Computed values

| Formula | Symmetry | Functional | Formation energy [eV/atom] |
|---|---|---|---|
| Al2 Cu2 Fe1 Mn1 Ti2 | P-4m2 | MACE-MPA-0 (machine-learned potential) | -0.28 |